Computed values

Compound; Space group; Case; Method; Remark; Result
isolated neutral H–Mo diatomic system; -; lowest-lying state found, unrestricted orbitals; scalar-relativistic r2SCAN; -; "expectation value of S² (1.2 Å apart) 8.76; expectation value of S² (1.3 Å apart) 8.76; expectation value of S² (1.4 Å apart) 8.76"
alpha-quartz SiO2; P3221, no. 154; Ge_{Si}–v_{O} pair, charge state 0; r²SCAN; "such values missed their lab check; the frozen core may make Si's shifts 10 to 20% too large"; "initial-state Si 2p binding-energy shift from the perfect crystal (one atom 1.9 Å from the defect's centre) 0.44 eV; initial-state Si 2p binding-energy shift from the perfect crystal (one atom 3.3 Å from the defect's centre) -0.20 eV; initial-state Si 2p binding-energy shift from the perfect crystal (one atom 3.6 Å from the defect's centre, the lower in value of 2 sorts there) -0.24 eV; initial-state Si 2p binding-energy shift from the perfect crystal (one atom 3.6 Å from the defect's centre, the higher in value of 2 sorts there) -0.10 eV; initial-state Si 2p binding-energy shift from the perfect crystal (one atom 4.0 Å from the defect's centre) 0.17 eV; initial-state Si 2p binding-energy shift from the perfect crystal (one atom 4.4 Å from the defect's centre) 0.24 eV"